- γ-palladium chloride: DD-r2SCANH with spin-orbit coupling minimum direct energy gap less the fundamental gap with the dielectric-dependent hybrid DD-r²SCANH 0.36 eV
- tellurite (tellurium dioxide): DD-r2SCANH with spin-orbit coupling minimum direct energy gap less the fundamental gap with the dielectric-dependent hybrid DD-r²SCANH 0.00 eV
- RbTl3Cr2O8 in P21/m: DD-r2SCANH with spin-orbit coupling minimum direct energy gap less the fundamental gap with the dielectric-dependent hybrid DD-r²SCANH 0.24 eV
- Ca3Ti2O7 in Cmc21: DD-r2SCANH minimum direct energy gap less the fundamental gap with the dielectric-dependent hybrid DD-r²SCANH 0.05 eV
- Au₂SrO₄ in I4₁/a: DD-r2SCANH with spin-orbit coupling minimum direct energy gap less the fundamental gap with the dielectric-dependent hybrid DD-r²SCANH 0.00 eV
- Mg2B2O5 in P-1: DD-r2SCANH minimum direct energy gap less the fundamental gap with the dielectric-dependent hybrid DD-r²SCANH 0.10 eV
- WHfLi₂O₆ in R3: DD-r2SCANH with spin-orbit coupling minimum direct energy gap less the fundamental gap with the dielectric-dependent hybrid DD-r²SCANH 0.07 eV
- HgCs₄P₂ in R3̄m: DD-r2SCANH with spin-orbit coupling minimum direct energy gap less the fundamental gap with the dielectric-dependent hybrid DD-r²SCANH 0.30 eV